At the PBEsol ΔSCF on HSE06 geometries level, an As atom (bonded to 2 Ga at 2.43 to 2.48 Å and 1 Al at 2.65 Å; 0.0 Å from the defect's centre; 0.5 Å into the GaAs from the interface) at an As dangling bond (backed by two Ga) (charge -1; 0.5 Å into the GaAs from the interface) in a stack of Al₂O₃/GaAs(001) stack (As-terminated substrate) (remark: atoms' shifts narrowly missed their lab check; one small model of the interface) shows a defect-induced shift in the As 3d binding energy of the same atom of -1.01 eV, a contribution of initial-state effects to the arsenic 3d XPS shift compared with the same atom without the defect of -0.75 eV and a final-state term of ΔEB(As 3d) relative to the same atom in the defect-free model of -0.26 eV.